## Nb2NiRh in No. 139
r²SCAN results
absorption cross section per unit volume of a small sphere in water from 400 to 700 nm: 12 μm²/μm³
absorption cross section per unit volume of a small sphere in water from 700 to 1350 nm: 3.4 μm²/μm³